wurtzite AlN (P63mc), B on Al's site next to Hf on Al's site, charge 0, spin 1/2, about C1 symmetry, nucleus: Al with 4 N at 1.87 to 1.89 Å, 3.06 Å from the atom with the most spin by DD-PBE0 on HSE06 geometries => e²qQ/h of ²⁷Al 3.68 MHz, integrated spin magnetization in the atom's Voronoi volume 0.013 electrons
alpha-Al₂O₃ (R3̄c), iridium-on-aluminum substitution, charge -2, spin 1, about C3 symmetry, nucleus: Al with 6 O at 1.91 to 1.93 Å, 2.7 Å from the atom with the most spin by DFT-HSE06 (remark: this charge is never the stable one) => e²qQ/h of ²⁷Al 1.76 MHz, ηQ 0.00, integrated spin magnetization in the atom's Voronoi volume -0.004 electrons, s-projected spin magnetization within the atom's PAW sphere -0.001 electrons, integrated p spin density inside the atomic PAW sphere -0.002 electrons, d-orbital spin population in the atom's PAW sphere -0.001 electrons